compound  symmetry  system  functional  remark  weakest principal silicon-29 hyperfine coupling [MHz]  ²⁹Si A-tensor principal component of second-largest magnitude [MHz]  ²⁹Si A-tensor eigenvalue of greatest magnitude [MHz]
alpha-quartz SiO2  -  interstitial silicon, charge +1, spin 1/2, about C1 symmetry, nucleus: Si with 2 O at 1.61 to 1.85 Å and 1 Si at 2.30 Å, part of the defect and with the most spin  HSE  the state is in doubt; the isotropic part lacks core polarization  -591  -598  -818
hafnon (HfSiO4)  -  silicon-on-hafnium antisite, charge +2, spin 1, about C1 symmetry, nucleus: Si with 4 O at 1.60 to 1.72 Å, 1.72 Å from the atom with the most spin  HSE  a lower, rearranged state exists; the isotropic part lacks core polarization  13.8  14.8  15.7
diamond cubic Si  -  substitutional beryllium dopant, charge -1, spin 1/2, about C3v symmetry, nucleus: Si with 4 Si at 2.36 to 2.37 Å, 3.93 Å from the atom with the most spin, mean of 3 alike  HSE  probably depends on the cell's size; the isotropic part lacks core polarization  -3.48  -3.72  -16.6
sinoite (Si2N2O)  -  oxygen vacancy neighboring an interstitial hydrogen atom, charge -2, spin 1/2, about C1 symmetry, nucleus: Si with 1 O at 1.65 Å and 3 N at 1.69 to 1.76 Å, 3.4 Å from the atom with the most spin  HSE  the isotropic part lacks core polarization  -38.7  -38.8  -42.8
beta-SiC  -  carbon vacancy, 3C polytype, charge +1, spin 1/2, about Cs symmetry, nucleus: Si with 3 C at 1.86 to 1.90 Å, 3.22 Å from the atom with the most spin, mean of 2 alike  HSE  the isotropic part lacks core polarization  -97.9  -100  -150
β-Si3N4  P6_3/m  interstitial hydrogen atom neighboring an interstitial oxygen atom, charge 0, spin 1/2, about C1 symmetry, nucleus: Si with 4 N at 1.71 to 1.75 Å, 2.94 Å from the atom with the most spin  HSE  this charge is never the stable one; the isotropic part lacks core polarization  7.68  10.0  10.1
zinc-blende Si0.5Ge0.5  -  copper dopant on a silicon site, an ordered alloy, charge 0, spin 1/2, about Cs symmetry, nucleus: Si with 4 Ge at 2.40 Å, 6.07 Å from the atom with the most spin  HSE  not the lowest state that a search found; not HSE06's ground state; probably depends on the cell's size; a mean over unlike nuclei or directions; sensitive to the k-mesh; the isotropic part lacks core polarization  -3.33  -3.62  -9.87